MgAgCu2 (I-4m2); DFT-HSE06; electronic density of states near the Fermi level (within about 0.4 eV): 0.232 states/eV per atom
Hf1 S6 Ta1 Zr1 (P312, no. 149); r²SCAN+D3(BJ); average volume per atom: 21.3 Å³/atom
Mg3 Si2 (P43212, no. 96); PET-MAD-S 1.6 (machine-learned potential) (remark: without LO-TO splitting); top zone-centre optical mode: 385 cm-1
N3 Ta2 W1 (P-6m2, no. 187); DFT (LDA); electronic density of states near the Fermi level (within about 0.2 eV): 0.370 states/eV per atom
Ag1 Pt3 (P-6m2, no. 187), C_i^0 center, simulation box of 36 atoms; DFT-HSE06; electronic density of states near the Fermi level (within about 0.4 eV): 0.652 states/eV per atom
Ga1 N1 Ti3(100) surface (P4/mbm, no. 127), 8.5-Å-thick slab; DFT-PBEsol; work function Φ: 2.83 eV
Ca1 Ni5 (P6/mmm, no. 191), H_i^0 center, simulation box of 36 atoms; DFT-r2SCAN; maximum displacement of a host atom from its unrelaxed position: 0.157 Å
Hg1 S3 Se1 Zn3 (R3m, no. 160), Zn_Hg^0 center, vs. pure elements, 32 atoms/cell; OFR2 (remark: doubtful: it includes the strain energy of another functional's geometry); formation energy E_f: -1.32 eV
Cu1 Ni1 Sr2 (R3m, no. 160), V_Sr^0 center (site 2 of 2), simulation box of 28 atoms; r²SCAN+rVV10; electronic density of states near the Fermi level (within about 0.4 eV): 0.668 states/eV per atom
Ge6 S1 Se4 Te1 (P1, no. 1), V_Ge^0 center (site 4 of 6), simulation box of 24 atoms; DFT-PBEsol; average outward displacement of the defect's nearest neighbors: -0.034 Å; maximum displacement of a host atom from its unrelaxed position: 0.532 Å
Ge1 Nb2 Ni2 Si1 (P4mm, no. 99), He_i^0 center, vs. pure elements, 24 atoms/cell; DFT-r2SCAN; formation energy E_f: 4.06 eV
C1 Co1 La2 Pd1 (P4/mmm, no. 123), Ag_Pd center, 1-in-6 replacement; DFT-HSE06; energy of substitution: 1.10 eV
P1 S2 Ti2 (R-3m, no. 166), two-dimensional (2D) nanosheet, 3 ML; r²SCAN+D3(BJ); calculated band gap: 0.00 eV
ZnTiNb2O8 (P2), neutral Ti interstitial, 24-atom cell, from the pure elements; r²SCAN+rVV10; formation energy E_f: -0.61 eV
Ba1 Li1 P1 (P63/mmc, no. 194); PBEsol+D3(BJ); calculated width of the largest electronic gap close to E_F: 0.872 eV; calculated E_LUMO − E_HOMO: 0.872 eV
Ag1 In1 Mg2 S4 (I-42m, no. 121), Ga_Mg center, 1-in-10 replacement; r²SCANh (remark: doubtful); M_tot per cell: 1 Bohr magnetons